K2TlLaO4 (space group P2/m) by r²SCAN -> average QTAIM charge of K 0.82 e, average QTAIM charge of Tl 1.43 e, average QTAIM charge of La 2.07 e, average QTAIM charge of O -1.28 e